| crystal | symmetry | case | method | remark | result |
|---|---|---|---|---|---|
| CrRb$_{2}$H$_{5}$ | No. 123 | nickel dopant on a chromium site (Ni$_\text{Cr}$), 1 of 4 replaced | r2SCAN+rVV10 | not the ground state | net spin magnetic moment per cell 10 μB; maximum site-projected spin moment 2.498 μB |
| MoGe$_{5}$N$_{8}$ | No. 51 | dopants close together | MS0 | doubtful: the moment doesn't fit the electron count, so bands are partly filled on this k-mesh | net spin magnetic moment per cell 1.333 μB; maximum site-projected spin moment 0.568 μB |
| high-pressure clinoenstatite (magnesium metasilicate) | No. 15 | iron dopant on a silicon site (Fe$_\text{Si}$), 12.5% Fe doping | r2SCAN | - | net spin magnetic moment per cell 4 μB; maximum site-projected spin moment 3.042 μB |
| TiCo6Si6 | P-31m | Ga substituting for Si (site 1 of 3), 1 in 18 | TM | doubtful | net spin magnetic moment per cell 2.134 μB |